Calculated properties

[r²SCAN] Mn2Ge (P-62m), transition: Curie: ΔE (magnetically ordered → spin-disordered) = 104 meV per spin, local magnetic moment size in the magnetically disordered state relative to the ordered state = 104 %, pressure difference Δp (magnetically disordered minus ordered) = 5.6 GPa
[r²SCAN] CoNi4 (I4/m), transition: Curie: ΔE (magnetically ordered → spin-disordered) = 411 meV per spin, local magnetic moment size in the magnetically disordered state relative to the ordered state = 103 %, pressure difference Δp (magnetically disordered minus ordered) = 0.6 GPa
[r²SCAN] NbCo (Pm-3m), transition: Curie: ΔE (magnetically ordered → spin-disordered) = 70 meV per spin, local magnetic moment size in the magnetically disordered state relative to the ordered state = 101 %, pressure difference Δp (magnetically disordered minus ordered) = 0.6 GPa